Computed values

Task: estimate the PBE0-D3(BJ)/SMD//B3LYP-D4 result for the aqueous cleavage of the Si-Si bond of SiH(OSiH3)2-SiH3 (a cluster model of silicon's native oxide) by acid hydrolysis with H3O⁺ (plus 3 explicit H2O, etchant conc. 1 M, proceeding directly with no adduct on a path other than the lowest found) (remark: this method missed its lab check; probably too high, as the hydronium must stay beside the bond).
Answer: overall free-energy barrier ΔG‡ (25 °C, largest climb from the reactants or any earlier minimum) 158.3 kJ mol⁻¹

Q: What does ωB97M-V/C-PCM//B3LYP-D4 give for the aqueous cleavage of the Si-H bond of SiH(NH2)2-H (a cluster model of hydrogen-rich nitride or polysilazane) by HF2⁻ (3 further explicit waters, etchant at 1 mol/L, a second alternative to the lowest path found, associative path) (remark: this method missed its lab check)?
A: The overall free-energy barrier ΔG‡ (25 °C, largest climb from the reactants or any earlier minimum) is 103.4 kJ mol⁻¹.

Task: estimate the PBE0-D3(BJ)/SMD//B3LYP-D4 result for the reaction of HCl with Ti(OH)2F–OTi(OH)3 (model compound for TiO2) that cleaves the Ti–O linkage in aqueous solution (3 further explicit waters, etchant at 1 mol/L, its parts already together, a second alternative to the lowest path found, a path on which the metal first binds the new group) (remark: this method missed its lab check; the metal has fewer neighbors than in many solids, so may react far more easily than its film; the metal may hold too few waters; ωB97M-V's barriers on metals are below measured ones; forms with a further bridge, which can be much lower, were left out).
Answer: overall free-energy barrier ΔG‡ (25 °C, largest climb from the reactants or any earlier minimum) 37.1 kJ mol⁻¹

Task: estimate the ωB97M-V/C-PCM//B3LYP-D4 result for the reaction of HF with SiF3–OSi(OH)3 (model compound for SiO2) that cleaves the Si–O linkage in aqueous solution (etchant 1 mol dm⁻³, 1 additional explicit solvent water, associative mechanism) (remark: this method missed its lab check; rough, as its top isn't a saddle).
Answer: overall free-energy barrier ΔG‡ (25 °C, largest climb from the reactants or any earlier minimum) 42.4 kJ mol⁻¹ and log10 of the Eyring rate constant per bond (s⁻¹) at 25 °C and 1 M etchant 5.4

Task: estimate the r²SCAN-D4/SMD//B3LYP-D4 result for the aqueous reaction Si(NH2)2(OH)-N(SiH3)2 + H3PO4 + H3O⁺ (Si–N cleavage, silicon nitride cluster model) (extra explicit H2O: 3, etchant: 1 mol/L, preassociated, mechanism: associative) (remark: this method missed its lab check; probably overstates the barrier, as another protonated group would leave first; ωB97M-V's Si-N barriers are far below those from measured etch rates).
Answer: overall free-energy barrier ΔG‡ (25 °C, largest climb from the reactants or any earlier minimum) 35.3 kJ mol⁻¹ and log10 of the Eyring rate constant per bond (s⁻¹) at 25 °C and 1 M preassociated etchant 6.6

Task: estimate the r²SCAN-D4/SMD//B3LYP-D4 result for the aqueous cleavage of the Si-C bond of SiF3-C2H5 (a cluster model of a low-k film, as made or after a plasma) by water (pure water, 3 explicit water molecules added, associative alternative to the lowest pathway identified) (remark: this method missed its lab check).
Answer: overall free-energy barrier ΔG‡ (25 °C, largest climb from the reactants or any earlier minimum) 127.4 kJ mol⁻¹

Task: estimate the r²SCAN-D4/SMD//B3LYP-D4 result for the aqueous cleavage of the Si-O bond of Si(OH)2F-OSi(OH)3 (a cluster model of SiO2) by F⁻ (6 further explicit waters, etchant at 1 mol/L, associative path) (remark: this method missed its lab check).
Answer: overall free-energy barrier ΔG‡ (25 °C, largest climb from the reactants or any earlier minimum) 57.7 kJ mol⁻¹ and log10 of the Eyring rate constant per bond (s⁻¹) at 25 °C and 1 M etchant 2.7

Q: What does r²SCAN-D4/SMD//B3LYP-D4 give for the Ge-O bond-breaking step in the wet etch of GeF3-OSi(OH)3 (cluster model of Ge silicate) by aqueous HF with H3O⁺ (associative mechanism, not the lowest pathway located, 3 additional explicit waters, preformed etchant complex at 1 mol/L) (remark: this method missed its lab check; rough, as a constrained structure stands in for a saddle)?
A: The overall free-energy barrier ΔG‡ (25 °C, largest climb from the reactants or any earlier minimum) is 37.8 kJ mol⁻¹.

Q: What does PBE0-D3(BJ)/SMD//B3LYP-D4 give for the WO2(OH)-NHWO2OH + HCl reaction in water (W–N cleavage, cluster model of an oxidized W nitride surface) (pathway with the new ligand coordinating to the metal first, 3 additional explicit waters, preformed etchant complex at 1 mol/L) (remark: this method missed its lab check; the metal has fewer neighbors than in many solids, so may react far more easily than its film; the metal may hold too few waters; ωB97M-V's barriers on metals are below measured ones; forms with a further bridge, which can be much lower, were left out)?
A: The overall free-energy barrier ΔG‡ (25 °C, largest climb from the reactants or any earlier minimum) is 22.3 kJ mol⁻¹ and the log10 of the Eyring rate constant per bond (s⁻¹) at 25 °C and 1 M preassociated etchant is 8.9.

Q: What does r²SCAN-D4/SMD//B3LYP-D4 give for the cleavage of the Zn–Se bond by aqueous OH⁻ in the Zn(OH)(H2O)2-SeH cluster model of ZnSe (hydrolysis reaction, 3 additional explicit waters, etchant concentration 1 mol/L) (remark: this method missed its lab check; the metal has fewer neighbors than in many solids, so may react far more easily than its film; the metal may hold too few waters; ωB97M-V's barriers on metals are below measured ones)?
A: The overall free-energy barrier ΔG‡ (25 °C, largest climb from the reactants or any earlier minimum) is 44.7 kJ mol⁻¹ and the log10 of the Eyring rate constant per bond (s⁻¹) at 25 °C and 1 M etchant is 5.0.

Q: What does LC-ωPBE-D3(BJ)/SMD//B3LYP-D4 give for OH⁻ attack cleaving the Si–O bond of Si(CH3)2–O in the cyclic cluster Si(CH3)2O(SiH2O)3 modelling a low-k organosilicate, in aqueous solution (with 3 extra explicit water molecules and 1 M etchant, via an associative route) (remark: this method missed its lab check)?
A: The overall free-energy barrier ΔG‡ (25 °C, largest climb from the reactants or any earlier minimum) is 74.3 kJ mol⁻¹ and the log10 of the Eyring rate constant per bond (s⁻¹) at 25 °C and 1 M etchant is -0.2.

Task: estimate the ωB97M-V/SMD//B3LYP-D4 result for cleavage of the Si–O bond in Si(CH3)2(OH)-OSi(OH)3, a molecular model of low-k organosilicate glass, by the H2PO4⁻ ion in water (with 3 extra explicit water molecules and 1 M etchant, via an associative route) (remark: this method missed its lab check; a lower path may exist).
Answer: overall free-energy barrier ΔG‡ (25 °C, largest climb from the reactants or any earlier minimum) 103.0 kJ mol⁻¹, log10 of the Eyring rate constant per bond (s⁻¹) at 25 °C and 1 M etchant -5.2 and log_10 of the per-bond second-order Eyring rate constant (M⁻¹ s⁻¹) at 25 °C in the dilute limit -3.5

Task: estimate the PBE0-D3(BJ)/SMD//B3LYP-D4 result for the H3PO4-facilitated splitting of the Si–N linkage of Si(OH)3-NHSi(NH2)3 (a molecular model of silicon nitride) by water in aqueous media (with 3 extra explicit water molecules and 1 M etchant, via an associative route) (remark: this method missed its lab check; ωB97M-V's Si-N barriers are far below those from measured etch rates).
Answer: overall free-energy barrier ΔG‡ (25 °C, largest climb from the reactants or any earlier minimum) 67.7 kJ mol⁻¹ and log10 of the Eyring rate constant per bond (s⁻¹) at 25 °C and 1 M etchant 0.9

Q: What does ωB97M-V/C-PCM//B3LYP-D4 give for the aqueous cleavage of the Si-Si bond of SiF-Si at a corner of a ten-atom cage cut from silicon and capped with H, as on a (111) face (a cluster model of silicon) by water (helped by NH3) (3 further explicit waters, etchant at 1 mol/L, associative path) (remark: this method missed its lab check)?
A: The overall free-energy barrier ΔG‡ (25 °C, largest climb from the reactants or any earlier minimum) is 54.8 kJ mol⁻¹ and the log10 of the Eyring rate constant per bond (s⁻¹) at 25 °C and 1 M etchant is 3.2.

Q: What does r²SCAN-D4/SMD//B3LYP-D4 give for the aqueous cleavage of the Si-O bond of Si(OH)3-OSiH3 (a cluster model of SiO2) by HF2⁻ (6 further explicit waters, etchant at 1 mol/L, associative path) (remark: this method missed its lab check)?
A: The overall free-energy barrier ΔG‡ (25 °C, largest climb from the reactants or any earlier minimum) is 45.8 kJ mol⁻¹ and the log10 of the Eyring rate constant per bond (s⁻¹) at 25 °C and 1 M etchant is 4.8.

Q: What does PBE0-D3(BJ)/SMD//B3LYP-D4 give for the rupture of the Ge–N bond of GeF3-NHGe(OH)3 (a molecular model of the oxidised surface of germanium nitride) by the HF2⁻ anion in water (1 M etchant, 3 more waters treated explicitly, associative channel, distinct from the lowest-lying path found) (remark: this method missed its lab check; rough, as a constrained structure stands in for a saddle)?
A: The overall free-energy barrier ΔG‡ (25 °C, largest climb from the reactants or any earlier minimum) is 48.1 kJ mol⁻¹.

Q: What does r²SCAN-D4/SMD//B3LYP-D4 give for neutral hydrolysis of the Si–O bond in the Ga silicate model cluster SiF3-OGa(OH)2(H2O) in water (3 additional explicit water molecules, pure water, associative mechanism) (remark: this method missed its lab check; the metal has fewer neighbors than in many solids, so may react far more easily than its film; the metal may hold too few waters; forms with a further bridge, which can be much lower, were left out)?
A: The overall free-energy barrier ΔG‡ (25 °C, largest climb from the reactants or any earlier minimum) is 37.9 kJ mol⁻¹ and the log10 of the pseudo-first-order Eyring rate constant per bond in s⁻¹ at 25 °C in pure water is 6.2.

Task: estimate the r²SCAN-D4/SMD//B3LYP-D4 result for the scission by HF(aq) with HCl(aq) of the Si–N bond in the Si(NHSiH3)(OH)2-NHSiH3 cluster model of SiN_x (extra explicit H2O: 3, etchant: 1 mol/L, preassociated, mechanism: associative) (remark: this method missed its lab check; ωB97M-V's Si-N barriers are far below those from measured etch rates).
Answer: overall free-energy barrier ΔG‡ (25 °C, largest climb from the reactants or any earlier minimum) 25.1 kJ mol⁻¹ and log10 of the Eyring rate constant per bond (s⁻¹) at 25 °C and 1 M preassociated etchant 8.4

Q: What does ωB97M-V/C-PCM//B3LYP-D4 give for the Ge–Si bond-breaking reaction in the etching of SiGe by aqueous HF2⁻ with NH4⁺, modeled by the GeH(OH)2-SiH3 cluster (associative mechanism, not the lowest pathway located, 3 additional explicit waters, preformed etchant complex at 1 mol/L) (remark: this method missed its lab check; rough, as a constrained structure stands in for a saddle; ωB97M-V's barriers for Ge and SiGe are far above those from measured etch rates)?
A: The overall free-energy barrier ΔG‡ (25 °C, largest climb from the reactants or any earlier minimum) is 158.3 kJ mol⁻¹.

Task: estimate the DLPNO-CCSD(T)/CBS//B3LYP-D4 plus ωB97M-V/SMD solvation result for F⁻-induced Si–Ge bond scission in the SiGe model cluster SiH2(GeH3)-GeH3 in water (with 2 extra explicit water molecules and 1 M etchant, via an associative route) (remark: this method missed its lab check; ωB97M-V's barriers for Ge and SiGe are far above those from measured etch rates).
Answer: overall free-energy barrier ΔG‡ (25 °C, largest climb from the reactants or any earlier minimum) 72.2 kJ mol⁻¹ and log10 of the Eyring rate constant per bond (s⁻¹) at 25 °C and 1 M etchant 0.1

Task: estimate the r²SCAN-D4/SMD//B3LYP-D4 result for the reaction of HF with Si(OH)3–OSi(OH)3 (model compound for SiO2) that cleaves the Si–O linkage in aqueous solution (etchant 1 mol dm⁻³, 1 additional explicit solvent water, associative mechanism) (remark: this method missed its lab check).
Answer: overall free-energy barrier ΔG‡ (25 °C, largest climb from the reactants or any earlier minimum) 57.6 kJ mol⁻¹ and log10 of the Eyring rate constant per bond (s⁻¹) at 25 °C and 1 M etchant 2.7

Task: estimate the r²SCAN-D4/SMD//B3LYP-D4 result for the aqueous cleavage of the Si-O bond of the silicon oxynitride cluster model Si(NH2)3-OSiH3 by HF2⁻ with NH4⁺ (extra explicit H2O: 3, etchant: 1 mol/L, preassociated, mechanism: associative) (remark: this method missed its lab check; probably overstates the barrier, as another protonated group would leave first).
Answer: Δ‡G at 25 °C (greatest increase from the reactants or any preceding local minimum, counting those off the path) 96.4 kJ mol⁻¹ and log10 of the Eyring rate constant per bond (s⁻¹) at 25 °C and 1 M preassociated etchant -4.1

Q: What does r²SCAN-D4/SMD//B3LYP-D4 give for HF2⁻/NH4⁺ etching of the Si-H bond of Si(OH)3-H in water (extra explicit H2O: 3, etchant: 1 mol/L, preassociated, mechanism: associative) (remark: this method missed its lab check)?
A: The overall free-energy barrier ΔG‡ (25 °C, largest climb from the reactants or any earlier minimum) is 48.4 kJ mol⁻¹ and the log10 of the Eyring rate constant per bond (s⁻¹) at 25 °C and 1 M preassociated etchant is 4.3.

Q: What does ωB97M-V/SMD//B3LYP-D4 give for the aqueous oxidation of the Si-Si bond of SiH2(SiH3)-SiH3 (a cluster model of silicon) by H2O2 (1 further explicit water, etchant at 1 mol/L, multistep oxidation) (remark: this method missed its lab check)?
A: The overall free-energy barrier ΔG‡ (25 °C, largest climb from the reactants or any earlier minimum) is 137.1 kJ mol⁻¹, the log10 of the Eyring rate constant per bond (s⁻¹) at 25 °C and 1 M etchant is -11.2 and the log_10 of the per-bond second-order Eyring rate constant (M⁻¹ s⁻¹) at 25 °C in the dilute limit is -11.2.